Formula  System  Method  Result
alpha-cristobalite SiO2 (101) surface, single silanol coverage 4.9 /nm²  reaction O-HfCl3* + H2Se → O-HfCl2(SeH)* + HCl (co-reactant's ligand exchange; following O-H* + HfCl4 → O-HfCl3* + HCl; the grafted Hf is bonded to one O and one OH of the surface), 1.63 nm² cell  r2SCAN+rVV10  transition-state interatomic distance of the H–Cl bond made in the reaction 1.41 Å; transition-state interatomic distance of the Hf–Se bond made in the reaction 2.69 Å; R(Se-H) in the transition-state geometry, bond broken 1.98 Å; R(Hf-Cl) in the transition-state geometry, bond broken 3.31 Å; lower bound on the magnitude of the imaginary frequency at the transition state 72 1/cm
2×1-reconstructed Ge(100) with OH and H sharing each dimer and no alternation of the OH side along the row  reaction O-H* + ZrCl4 → O-ZrCl3* + HCl (first ligand exchange), 1.28 nm² cell  r2SCAN+rVV10  transition-state interatomic distance of the H–Cl bond made in the reaction 1.33 Å; transition-state interatomic distance of the Zr–O bond made in the reaction 2.00 Å; R(O-H) in the transition-state geometry, bond broken 1.73 Å; R(Zr-Cl) in the transition-state geometry, bond broken 2.87 Å; lower bound on the magnitude of the imaginary frequency at the transition state 111 1/cm